Calculated properties

When Pd₆YSb in #123 (+1.2% [001] uniaxial strain) is calculated with PET-MAD-S 1.6 (machine-learned potential), the mean atomic volume is 16.8 Å³ per atom.
When Ga₆NP₃As₂ in #6 is calculated with r²SCAN, the formation energy is -0.40 eV atom⁻¹.
When NiTe₂O₆F₂ in #147 (at the lattice parameters of PtTe₂O₆F₂) is calculated with HSE06, the largest atomic spin magnetic moment is 1.725 Bohr magnetons.
When Pt₅Lu₂Si₂ in #123 is calculated with rev-vdW-DF2, the formation energy is -1.06 eV atom⁻¹.
When MoPO₅ in #15 is calculated with PBEsol, the net magnetic moment μ is 0.14 Bohr magnetons per atom.
We ran MACE-MPA-0 (machine-learned potential) on Li₂SiTe₃ in #44 (remark: doubtful: the cell is unstable against strain in DFT) and found that its bulk modulus B is 20 GPa.
When Ga₆InAs₆Sb in #160 is calculated with r²SCAN, the unit cell dimension a is 4.100 Å, the lattice parameter c is 70.45 Å, the D_calc is 5.365 g/cm³, the average nearest-neighbor distance is 2.476 Å, the shortest bond length from As to its first coordination sphere is 2.445 Å and the distance from As to its farthest first-shell neighbor is 2.642 Å.
When WRu4 in I4/m is calculated with revTPSS, the theoretical bandgap is 0.00 eV.
We ran r2SCAN+rVV10 on Pd₂CrO₆ in #12 (AFM, alternating (001) planes) and found that its D_calc is 5.977 g/cm³ and its average nearest-neighbor distance is 1.965 Å.
We ran PBEsol+DMFT on PtCuF4 in Immm (-1.5% uniaxial strain along [100]) and found that its largest paramagnetic-state d-shell local moment at long times is 0.957 Bohr magnetons and its instantaneous d-shell moment (maximum over sites) is 0.994 Bohr magnetons.
We ran OFR2 on Rh₂CrCa in #123 (pressurized to 12 GPa) and found that its net magnetic moment μ is 0.55 Bohr magnetons per atom.
We ran r²SCAN on ZnNi₂Sc₂ in #71 (-1.5% isotropic strain within the (010) plane) and found that its density of states within about 0.2 eV of the Fermi energy is 0.605 states/eV per atom, its total energy per atom referenced to zero strain is 4.761 meV atom⁻¹ and its average in-plane stress (tensile positive) is -3.032 GPa.
When Pd₅MnSi in #123 (biaxially strained by +3.6% in the (001) plane, cell otherwise fixed) is calculated with TPSS, the net magnetic moment μ is 0.61 Bohr magnetons per atom.
When InAgTeS in #24 (+1% [100] uniaxial strain) is calculated with PBEsol, the total energy per atom referenced to zero strain is 0.192 meV atom⁻¹ and the axial stress under uniaxial loading (tensile positive) is 0.231 GPa.
We ran r²SCAN on Ni₈B₃C in #89 (+1.2% isotropic strain within the (110) plane) and found that its density of states within about 0.4 eV of the Fermi energy is 0.596 states/eV per atom, its total energy per atom referenced to zero strain is 3.291 meV atom⁻¹ and its average in-plane stress (tensile positive) is 5.113 GPa.
We ran r2SCAN+rVV10 on Pb₃SnIn₂Fe₆ in #44 (pressurized to 9 GPa) (remark: not the ground state) and found that its mean atomic volume is 17.5 Å³ per atom.
We ran LDA on C8H6CrS4 in P-1 and found that its theoretical direct band gap is 1.977 eV.
When In₂Ga₂BaO₇ in #155 is calculated with PBEsol, the mean atomic volume is 19.8 Å³ per atom.
When RuNb₇ in #139 is calculated with HSE06, the density of states within about 0.2 eV of the Fermi energy is 0.678 states/eV per atom, the Hill shear modulus is 60.62 GPa, the VRH Young's modulus is 165.4 GPa, the c11 is 274.3 GPa, the c12 is 188.8 GPa and the c13 is 148.2 GPa.
We ran LDA on Fe₂LaSi in #194 (remark: doubtful: it includes the strain energy of another functional's geometry) and found that its formation energy is -0.37 eV atom⁻¹.
We ran rVV10 on O1-NiO2 in P-3m1 (-1.5% uniaxial strain along [0001]) (remark: doubtful: it relaxed to a cell whose proportions differ from the given one's by over 8%) and found that its mean atomic volume is 9.9 Å³ per atom.
We ran LDA on AlAgS₂ in #156 (+1.5% [11̄00]/[0001] shear strain) and found that its theoretical bandgap is 1.68 eV. As measured, unstrained AlAgS2 (chalcopyrite, I-42d) has a band gap of 3.13 eV.
We ran rev-vdW-DF2 on Ti3S4SeTe in P3m1 (at 2 GPa) and found that its mean atomic volume is 19.4 Å³ per atom.
We ran EAM (force field) on Cu₃Co₄ in #139 (remark: without LO-TO splitting) and found that its highest optical phonon frequency at Γ is 298 1/cm.